Calculated properties

Formula & Symmetry & System & Method & Remark & Result \\
\hline
Ru & P63/mmc & Al_Ru + B_i defect complex, periodic simulation cell of 96 sites & RPBE on rescaled r2SCAN geometries & not checked against measurements; the interaction reaches far, so further shells and periodic images may matter; only an order of magnitude, with no vibrational entropy & log10 of the equilibrium pairing constant (the pairs' concentration over the product of the lone atoms', all per host atom, in dilute solution at 100 °C) 2.6; log10 of the equilibrium pairing constant (the pairs' concentration over the product of the lone atoms', all per host atom, in dilute solution at 400 °C) 2.0 \\
Ti2AlN (titanium aluminum nitride) & P63/mmc & vacancy-mediated migration of Sb, substitutional on the Al site, paired with V_Al & RPBE on r2SCAN geometries & not checked against measurements; activation energies built on it missed their lab check & migration barrier (within the (001) plane) 0.75 eV; top of the highest hop in which the guest moves (above the lowest guest-vacancy pair) 0.49 eV \\
low-density a-InGaZnO4 (ρ = 5.24 g/cm³) & - & O vacancy (charge 0) & r2SCAN meta-GGA & not checked against measurements; a learned potential made the glass; with the core hole its sign may differ; some sites aren't minima in HSE06; some sites include a lasting rearrangement of the glass & initial-state O 1s binding-energy shift (averaged over the O within 4 Å of the defect, relative to the same atoms without it, mean over 33 sites) -0.02 eV; initial-state O 1s binding-energy shift (averaged over the O within 4 Å of the defect, relative to the same atoms without it, lowest of 33 sites) -0.27 eV; initial-state O 1s binding-energy shift (averaged over the O within 4 Å of the defect, relative to the same atoms without it, highest of 33 sites) 0.14 eV; scatter (1σ) of the initial-state O 1s binding-energy shift (among 33 sites, each averaged over the O within 4 Å of the defect, relative to the same atoms without it) 0.11 eV \\
Ge(100)-(2×1), with one SH and one H on each dimer, and every SH on the same side of the row & - & etch step (*Ge)2(*GeH)Ge(SH) + H2O(g) + H2O(g) → (*Ge)2(*GeH)Ge(OH) + H2O(g) + H2S(g) (H2O replacing SH, with a second H2O as the proton's relay), at a site where one Ge atom starts bonded to S at 2.26, Ge at 2.45, Ge at 2.46, Ge at 2.50 Å, 1.28 nm² cell & r2SCAN+rVV10 & this method missed its lab check on barriers & activation barrier (from the adsorbed state) 1.32 eV; transition-state energy (relative to the separated reactants) 0.25 eV; reverse barrier (from the adsorbed products) 0.07 eV; overall barrier (largest rise from any state to a later one, desorption included) 1.53 eV \\
interstitial Cl in amorphous Ga-Zn oxide (Ga:Zn = 2:1) & - & mean over sites, Fermi level at the conduction band minimum, against ½Cl2 & r2SCAN meta-GGA & a learned potential made the glass; not checked against measurements & formation energy (charge -1) -1.38 eV \\
O vacancy near the interface of amorphous SiO2 on single-layer MoS2 & - & 3.2 Å into the amorphous SiO2 from interface 1, total charge 0, reaction: Si-Si + H2O → Si-OH + H-Si & r2SCAN+rVV10 + harmonic transition-state theory & one path at one site in one model; an end point may not be fully relaxed; may include a change elsewhere in the stack; only H's modes are counted, with one too many at the saddle; no tunnelling; not checked against measurements & kinetic isotope effect on the reverse rate, hydrogen over deuterium (at 125 °C) 0.9; kinetic isotope effect on the reverse rate, hydrogen over deuterium (at 400 °C) 0.9 \\
amorphous In-Ga-Zn oxide (In:Ga:Zn = 3:2:1) & - & O atom (bonded to 1 In and 2 Ga; 2.56 Å from the defect) at interstitial H (charge -1; as H on metal; nearest metals In at 1.8 Å, Ga at 2.4 Å, Ga at 2.9 Å, In at 2.9 Å and Zn at 3.0 Å) & r2SCAN meta-GGA & not checked against measurements; a learned potential made the glass; usually not the lowest form at this charge; without the cell's charged background, about 0.2 eV higher per unit of positive charge; with the core hole its sign may differ & initial-state O 1s binding-energy shift (relative to its element's mean in the defect-free film) 0.06 eV; initial-state O 1s binding-energy shift (relative to the same atom without the defect) -0.01 eV \\
MoP (molybdenum phosphide) & P-6m2 & vacancy-mediated migration of Rh, substitutional on the P site, paired with V_P & r2SCAN meta-GGA & not checked against measurements; the host rearranges differently round the pair and the lone vacancy & solute-vacancy binding energy (positive if they attract) 0.39 eV \\
Pd vacancy at the Si-terminated PdSi(011) surface (MnP structure) & - & ideal surface with the energetically preferred termination & r2SCAN meta-GGA & not checked against measurements; its lowest form is Si vacancy plus Si on Pd's site; this ideal face wouldn't be stable in equilibrium & effective formation energy (against the bulk, stoichiometric crystal at 300 °C) 0.24 eV \\
Cl/Mo(110) at a coverage of 4.8 atoms/nm² & - & recoil ejection of Cl from the surface, T = 0 K, cell area A = 0.84 nm², outward recoil ⊥ surface, Cl bound to 3 substrate Mo atoms, height −0.01 Å relative to the topmost atom & PBEsol on r2SCAN geometries & the same calculation in r2SCAN missed its lab check on differences between elements' cohesive energies & frozen-atom removal energy (to take neutral Cl far away with every atom frozen) 4.80 eV \\
reaction SiH3Cl* → SiH2Cl* + H* on Si-terminated MnP-type RhSi(011) (axes b < a < c) precovered with 4.4 PF3 per nm² & - & cell cross-section 1.58 nm^2 & RPBE//rev-vdW-DF2 & any barrier to entering the layer is left out & energy of the transition state relative to the gas-phase reactant 1.03 eV \\
bare Co(0001) & - & N atom (in C6H14N; bonded to 2 C, and to 2 Co of the surface) of the adsorbed product of the step SiH3(NiPr2) → SiH3* + NiPr2*, coverage 1.19 per nm² & RPBE ΔSCF on r2SCAN+rVV10 geometries & its lab check passed, but had no case like this; the product may have lower forms & core-level N 1s binding energy (from the Fermi level, calibrated to one measured line) 397.69 eV \\
silyl-transfer reaction MoI4 + SiH2Cl2 → Mo(SiHCl2)I3 + HI in the gas phase & - & - & ωB97X-D3(BJ) (ωB97X-V for some structures) & - & activation entropy at 298 K and 1 bar (from separated reactants, triplet path) -157.0 J/(mol K); zero-point contribution to the activation enthalpy (from separated reactants, triplet path) -7.4 kJ/mol \\
hydroxylated wurtzite ZnO(10-10) bearing terminal OH, bridging OH and H2O at 3.0, 3.0 and 3.0 per nm² respectively & - & surface O atom (bonded to Zn, and to Si of the adsorbate; accepting 2 H bonds from O; 0.1 Å above the adsorbate-free surface's top heavy atom) beside the adsorbed product of the step O-H* + SiMe3(NMe2) → O-SiMe3* + HNMe2, surface coverage 0.75 nm⁻² & PBEsol ΔSCF on r2SCAN+rVV10 geometries & its lab check passed, but had no case like this; the product may have lower forms & core-level O 1s binding energy (from the vacuum level of the adsorbate-free surface, calibrated to one measured line) 535.17 eV; core-level O 1s binding-energy shift (relative to the substrate's own line) 0.13 eV \\
trigonal NbLiO3 & - & Ni replacing Nb & DD-RSH-CAM & less sure for a partly filled d or f shell; an unsure finite-size correction; a charge may not be stable; this method missed its lab check & transition level above valence band (-3/-5) 5.64 eV; transition level below conduction band (-3/-5) 0.56 eV \\
Sb2Te3 & - & recoiling Te atom, tetradymite structure, bonded to 3 Sb, 140-atom cell at 0 K, at r2SCAN+rVV10's lattice, kicked along [0.93 -1 0.07 0.06], 19° from pointing at a bonded neighbour, on a line that passes 1.0 Å from the Sb atom 2.8 Å ahead, one trajectory after a recoil of 18.8 eV & r2SCAN molecular dynamics & - & distance of the struck atom from its site (at 886.4 fs) 4.44 Å \\
rhombohedral YOF & - & Er replacing Y & r2SCAN meta-GGA & this charge state isn't settled; may be far off, from a poor partition & Bader charge of the Er atom (defect charge +2) 2.28 e \\
Rh & Fm-3m & vacancy-mediated migration of Bi, substitutional on the Rh site, paired with V_Rh & r2SCAN meta-GGA & - & Bader charge of Bi (at the transition state) 0.66 e; magnetic moment of Bi (at the transition state) 0 μB; relaxation volume (at the transition state) 6.7 Å³; shortest Bi-Rh distance (at the transition state) 2.68 Å \\
V_Ga close to the coherent Al0.5Ga0.5N/GaN(0001) heterointerface, Al0.5Ga0.5N strained to GaN & - & 4.2 Å into the GaN from interface 2 (N-face (000-1) GaN against Al0.5Ga0.5N), site bonded to 4 N & HSE06 hybrid DFT & one site in one model; a metastable level; the defect moves or rebonds away from this site; this method missed its lab check & transition level above valence band of GaN (+3/+2) 0.94 eV; transition level below conduction band of GaN (+3/+2) 2.27 eV; transition level above valence band of Al0.5Ga0.5N (+3/+2) 1.20 eV; transition level below conduction band of Al0.5Ga0.5N (+3/+2) 2.95 eV \\
N3≡Ga• + OH near the polar-face Si3N4/GaN interface & - & interface 1 (Si3N4 on Ga-polar GaN(0001)), 0.6 Å into the GaN & HSE06 hybrid DFT & one site in one model; shallow levels aren't counted; a lower structure may be missing; its depth differs with its charge & stable charge across the gap of GaN 0.00 e \\
AlAs & F-43m & B on Al's site at the As core of the 90° Shockley partial, Burgers vector 1/6⟨112⟩, line along ⟨110⟩, glide plane (111), core structure: glide set, with the double-period reconstruction, one defect per 16.1 Å of line & r2SCAN meta-GGA & - & distance from B to its nearest atom (in the bulk, charge 0) 2.17 Å; Löwdin charge of B (in the bulk, charge 0) -0.33 e; relaxation volume (in the bulk, charge 0) -20.9 Å³ \\
C & Fd-3m & substitutional Cd atom, spin magnetic moments of 3 and 2 μB in charge states +1 and 0, respectively & HSE06 hybrid DFT & such values missed their lab check & relaxation energy (charge +1, from the geometry of charge 0) 0.13 eV; Huang Rhys factor (charge +1, from the geometry of charge 0) 2.2; effective phonon energy (charge +1, along the +1/0 configuration coordinate) 58 meV; relaxation energy (charge 0, from the geometry of charge +1) 0.13 eV; Huang Rhys factor (charge 0, from the geometry of charge +1) 2.2; effective phonon energy (charge 0, along the +1/0 configuration coordinate) 59 meV \\
α-Al2O3 (0001) (hydroxylated, bridging OH: 15.3 nm⁻²) & - & C atom (in C4H10O2Sb; bonded to 3 H and C; one of 2 alike) of the adsorbed product of the step O-H* + Sb(OEt)3 → O-Sb(OEt)2* + EtOH, surface coverage 0.73 nm⁻² & r2SCAN ΔSCF on r2SCAN+rVV10 geometries & its lab check passed, but had no case like this; the product may have lower forms; less sure, as electrons probably drifted into a level that the hole pulls down & core-level C 1s binding energy (from the vacuum level of the adsorbate-free surface, calibrated to one measured line) 289.26 eV \\
the gas-phase ligand exchange SiCl(CH2CH3)2(CH3) + Zn(C2H5)2 → SiCl(CH2CH3)3 + Zn(C2H5)(CH3) & - & - & ωB97X-D3(BJ) & - & Si-C distance (reacting bond in the first reactant) 1.86 Å; Si-C Mayer bond order (reacting bond in the first reactant) 1.17; Hirshfeld charge on the Si in the first reactant 0.38 e; Zn-C distance (reacting bond in the second reactant) 1.96 Å; Zn-C Mayer bond order (reacting bond in the second reactant) 0.97; Hirshfeld charge on the Zn in the second reactant 0.48 e \\
amorphous In-Ga-Zn oxide (In:Ga:Zn = 1:4:1) & - & O atom (bonded to 3 Ga; 3.95 Å from the defect) at an O vacancy (charge +2; the missing O was bonded to 2 Ga and 1 Zn; nearest metals Ga at 1.6 Å, Ga at 2.4 Å, Zn at 2.7 Å, Ga at 3.0 Å and Ga at 3.5 Å) & LAK on r2SCAN geometries & such values missed their lab check; a learned potential made the glass; includes a lasting rearrangement of the glass & quadrupole coupling C_Q of ¹⁷O 5.51 MHz \\
cassiterite (SnO2) & - & Bi replacing Sn, spin magnetic moments of 1 and 0 μB in charge states 0 and -1, respectively & r2SCAN meta-GGA & - & mass-weighted displacement ΔQ between the charge states (0/-1) 1.19 amu^½ Å; largest displacement of an atom between the charge states (0/-1) 0.08 Å \\
bare monoclinic ZrO2(001) & - & etch step CF4(g) → CF3 (on 1 O and 1 Zr) + F (on 2 Zr) (CF4 breaking its C-F bond), 1.07 nm² cell & transition-state theory on HSE06-D3(BJ)//r2SCAN+rVV10 & not checked against measurements; the surface is metastable, as it has a lower form & log10 of the rate of crossing the barrier in s⁻¹ (from the gas at 1 Torr, per free site, 25 °C) -26.4; log10 of the rate of crossing the barrier in s⁻¹ (from the gas at 1 Torr, per free site, 250 °C) -14.2; log10 of the rate of crossing the barrier in s⁻¹ (from the gas at 1 Torr, per free site, 600 °C) -7.5; log10 of the rate constant of crossing the barrier in s⁻¹ (from the adsorbed state, 25 °C) -19.4; log10 of the rate constant of crossing the barrier in s⁻¹ (from the adsorbed state, 250 °C) -5.9; log10 of the rate constant of crossing the barrier in s⁻¹ (from the adsorbed state, 600 °C) 1.4 \\
one additional Cl atom incorporated in an amorphous TaC matrix & - & averaged over structural models, ZPE neglected & PBEsol on rescaled r2SCAN geometries & not checked against measurements; an unconverged hop may be higher; leaves out a cell with no converged saddle; for H in metallic glasses such barriers are mostly above the measured ones; a learned potential made the glass & activation energy of permeation (per atom, from Cl2 gas) 4.24 eV \\
ordered In0.25Al0.75As & P-43m & Bi replacing In, alloy with ordered site occupancies & r2SCAN with HSE06 band edges & - & zero phonon line (electron capture at charge +1) 1.14 eV; relaxation energy (electron capture at charge +1) 0.14 eV; mean phonon energy (electron capture at charge +1) 33 meV; lower bound on the Huang Rhys factor (electron capture at charge +1) 4.3; classical barrier to nonradiative capture (electron capture at charge +1) 1.76 eV; emission width at 300 K (electron capture at charge +1) 0.21 eV \\
wurtzite GaN & - & Pt replacing Ga, charge -1, spin 1, about C3v symmetry, nucleus: Ga with 4 N at 1.90 to 1.96 Å, 3.42 Å from the atom with the most spin, mean of 3 alike & DD-PBE0 on HSE06 geometries & the isotropic part lacks core polarization & isotropic ⁶⁹Ga hyperfine coupling a -15.3 MHz; axial ⁶⁹Ga hyperfine coupling b (A∥ = a + 2b) 0.58 MHz \\
GaP (gallium phosphide) & F-43m & Ga recoil, T = 0 K, N = 144 atoms, CN = 4 (P), PKA direction [1 1 0.17], 28° off the PKA→P bond vector, impact parameter b = 0.5 Å to Ga 3.8 Å ahead & r2SCAN molecular dynamics & not checked against measurements; the atoms were still rearranging at a trajectory's end & threshold displacement energy (for any lasting damage) 34.2 eV; threshold displacement energy (for a Frenkel pair, not necessarily of the struck atom) 34.2 eV \\
N adsorbed on clean Ag(111), coverage 4.6 nm⁻² & - & removal of one surface atom as Ag(g), 0.86 nm^2 surface supercell & r2SCAN+rVV10 & not checked against measurements; a rebuilt layer, which a real surface needn't reach; an upper bound; r2SCAN+rVV10's magnetism here may be an artefact & removal energy (at the easiest site found, with any ligands taken from the surface) 2.74 eV \\